First-principles data

gaseous RuHCl4I by r²SCAN-D4//ωB97X-V (remark: the singlet is spin-contaminated, so the true gap may be twice this; spin-contaminated; a species has a lower, rearranged form) → energy of the singlet relative to the triplet 69.3 kJ/mol
TiAlN$_{2}$ (I4$_{1}$/amd), $\mathrm{Ir_{i}}$, chemically ordered alloy by PBEsol on r²SCAN geometries (remark: not checked against measurements) → solution energy (against bulk Ir) 9.39 eV